First-principles data

When a Cl atom (in CH2AlCl; bonded to Al) of reacted AlMe2Cl (split into CH2AlCl (on C), CH3 (on C) and H (on C)) on bare diamond(100), with symmetric dimers (2×1) (coverage 0.99 per nm²) is calculated with r²SCAN on r²SCAN+rVV10 geometries (remark: other products may be lower), the Bader charge of Cl (ground state) is -0.81 e, the Bader charge of Cl (with the core hole, counting its charge) is 0.01 e and the adsorbate's gain of Bader electrons with the core hole (which overstates the charge transfer) is 0.28. We ran r²SCAN on r²SCAN+rVV10 geometries on a Cl atom (bonded to P; one of 3 alike) of intact adsorbed PCl3 on bare α-Al2O3(0001) (coverage 0.73 per nm²) (remark: at best metastable, as a reacted form is lower; less sure, as electrons probably drifted into a level that the hole pulls down) and found that its Bader charge of Cl (with the core hole, counting its charge) is 0.10 e and its adsorbate's gain of Bader electrons with the core hole (which overstates the charge transfer) is 0.19. We ran r²SCAN on r²SCAN+rVV10 geometries on a Cl atom (bonded to Si, and to Si of the surface; Cl-Si 2.34 Å, Cl-surface Si 2.24 Å) of intact adsorbed SiHCl3 on bare (0001) face of beta-Si3N4 (coverage 0.67 × 10¹⁴ cm⁻²) (remark: the surface is metastable, as it has a lower form; at best metastable, as a reacted form is lower) and found that its Bader charge of Cl (ground state) is -0.73 e, its Bader charge of Cl (with the core hole, counting its charge) is -0.04 e and its adsorbate's gain of Bader electrons with the core hole (which overstates the charge transfer) is 0.25. When a Cl atom (bonded to Si) of intact adsorbed SiMe2Cl2 on bare Ir(111) (coverage 0.98 per nm²) is calculated with r²SCAN on r²SCAN+rVV10 geometries (remark: at best metastable, as a reacted form is lower), the Bader charge of Cl (ground state) is -0.76 e. We ran DFT (r2SCAN) on Cl at a vacancy trap on the Co sublattice of cobalt monosilicide (P2_13, cubic) (Cl with 5 Si and 2 Co neighbors) and found that its Bader charge of Cl is -0.98 e and its Bader volume of Cl is 14.2 Å³. We ran r²SCAN on r²SCAN+rVV10 geometries on a Cl atom (bonded to W; accepting an H bond from O; one of 2 alike) of intact adsorbed WCl5 on α-cristobalite SiO2(101) with 4.9 single silanols per nm² (coverage 0.61 per nm²) and found that its Bader charge of Cl (ground state) is -0.53 e, its Bader charge of Cl (with the core hole, counting its charge) is 0.08 e and its adsorbate's gain of Bader electrons with the core hole (which overstates the charge transfer) is 0.09. We ran r²SCAN on r²SCAN+rVV10 geometries on a Cl atom (in Cl3MoO; bonded to Mo, and to 2 Rh of the surface) of the adsorbed product of the step MoOCl4 → MoOCl3* + Cl* on adsorbate-free Rh (111) facet (coverage 1.01 × 10¹⁴ cm⁻²) (remark: the product may have lower forms) and found that its Bader charge of Cl (ground state) is -0.47 e, its Bader charge of Cl (with the core hole, counting its charge) is -0.03 e and its adsorbate's gain of Bader electrons with the core hole (which overstates the charge transfer) is 0.69. When interstitial Cl in Pd2Si (P-62m) (most stable site, Cl next to 9 Pd and 2 Si, host Si displaced off the lattice sites) is calculated with DFT (r2SCAN), the Bader charge of Cl is -0.52 e and the Bader volume of Cl is 16.2 Å³.